Calculated properties

gas-phase dissociative ionization e⁻ + EtOH → C2H5 + OH⁺ + 2 e⁻, parent molecule: ethanol / r²SCAN-D4//ωB97X-D3(BJ) / thermochemical threshold energy at 0 K: 16.67 eV
rutile TiO2 with 1 Pb for Ti and 1 O vacancy in 8 formula units, lowest arrangement found, stress-free, space group Cm / r²SCAN+rVV10 (remark: not checked against measurements; the rutile cell is partly reconstructed) / effective coordination number of Ti: 5.2 / largest displacement of Ti from its ideal site: 0.42 Å / largest displacement of O from its ideal site: 0.25 Å